First-principles data

With PBEsol, we obtain for MgAg2Cu (I-4m2) a lowest ω_opt(Γ) (< 0 if imaginary) of 115.3 cm⁻¹. Calculations on Fe2NiAs (I-4) with PET-OMat-S (machine-learned potential) yield a lowest ω_opt(Γ) (< 0 if imaginary) of 55.29 cm⁻¹. With PBEsol, we obtain for FeRh2Al3 (P4/mmm) a lowest ω_opt(Γ) (< 0 if imaginary) of 126.4 cm⁻¹. Calculations on Pt3In8Ga (Pm-3m) with PBEsol yield a lowest ω_opt(Γ) (< 0 if imaginary) of 59.45 cm⁻¹. With SevenNet-l3i5 (machine-learned potential), we obtain for YFeIrSi2 (I-4m2) a lowest ω_opt(Γ) (< 0 if imaginary) of 122.0 cm⁻¹. With PET-OMat-S (machine-learned potential), we obtain for Ge4SeTe3 (P2/c) a lowest ω_opt(Γ) (< 0 if imaginary) of -87.59 cm⁻¹. With SevenNet-0 (machine-learned potential), we obtain for AgZnPO4 (I-4) a lowest ω_opt(Γ) (< 0 if imaginary) of 61.57 cm⁻¹. Calculations on Ta4W5 (I4/mmm) with EAM (force field) yield a lowest ω_opt(Γ) (< 0 if imaginary) of 84.80 cm⁻¹.